DFT results

a-SiO₂ functionalized with OH at 4.1 groups/nm², C atom (bonded to 2 H, O and C; one of 4 alike) of intact adsorbed Hf(OEt)4, surface coverage 0.34 nm⁻² by r²SCAN ΔSCF on r²SCAN+rVV10 geometries (remark: not checked against measurements; one small patch, and a learned potential made the glass; the surface is metastable, as it has a lower form; at best metastable, as a reacted form is lower) → core-level C 1s binding-energy shift (relative to C bonded to 2 H, O and C in gaseous Hf(OEt)4) 0.00 eV, initial-state part of the C 1s shift (relative to C bonded to 2 H, O and C in gaseous Hf(OEt)4) 0.41 eV, final-state (screening) part of the C 1s shift (relative to C bonded to 2 H, O and C in gaseous Hf(OEt)4) -0.41 eV
hydroxylated m-HfO₂(1̄11) surface with terminal OH, bridging OH and H₂O coverages of 2.3, 2.3 and 2.3 nm⁻², C atom (in C6H19HfN3; bonded to 3 H and N; C-N 1.46 Å; one of 4 alike) of reacted Hf(NMe2)4 (split into C6H19HfN3 (with H from the slab, on Hf and O) and C2H7N (with H from the slab, with no bond to the surface)), surface coverage 0.76 nm⁻² by r²SCAN ΔSCF on r²SCAN+rVV10 geometries (remark: not checked against measurements; other products may be lower) → C 1s binding-energy shift relative to gas-phase Hf(NMe2)4 (C bonded to 3 H and N), averaged over 8 atoms of this kind -1.00 eV, ground-state (initial-state) contribution to the C 1s binding-energy shift relative to C bonded to 3 H and N in gaseous Hf(NMe2)4, averaged over 8 such atoms 0.25 eV, final-state (screening) contribution to the C 1s core-level shift relative to C bonded to 3 H and N in gaseous Hf(NMe2)4, a mean over 8 such atoms -1.25 eV